formula  symmetry  system  functional  V/N [Å³/atom]
NiIr₃Si₄  R3  without spin polarization  DFT (r2SCAN)  12.8
WAs₆O₁₂  R3̄  -  DFT (r2SCAN)  15.4